Simulation summary

Within r2SCAN meta-GGA, the (100) surface of Ba8HfTi7O24 in I4mm is found to have a surface energy γ of 1.14 J m⁻². K$_{2}$BaMnV$_{2}$O$_{8}$ in P$\bar{3}$m1, #164 was studied in HSE06 hybrid DFT (remark: the magnetic order is undecided), where its site magnetic moment (max.) equals 4.27 μ_B, its μ_0M_s equals 0.28 T and its FM stabilisation energy against the most favourable competing order equals 0.0 meV per magnetic atom.